DFT results

Within r2SCAN, an In atom (neighbours O at 2.08, 2.09, 2.23, 2.23 and 2.25 Å; nearest metal Zn at 3.08 Å; 2.18 Å from the defect) at an O vacancy (charge +1; the missing O was bonded to 1 In and 2 Ga; nearest metals Ga at 1.7 Å, In at 2.2 Å, Ga at 2.5 Å, Zn at 3.0 Å and Ga at 3.5 Å) in amorphous InGaZnO4 of low density (5.53 g/cm³) (remark: a learned potential made the glass; it may ionize in a larger cell; this form is never the stable one in HSE06) is found to have a s-channel spin population in the atom's projector augmented-wave sphere of 0.021 electrons, a p contribution to the atom's net spin in its projector augmented-wave (PAW) sphere of 0.017 electrons and an atomic d spin population ρ_d within the PAW radius of 0.009 electrons.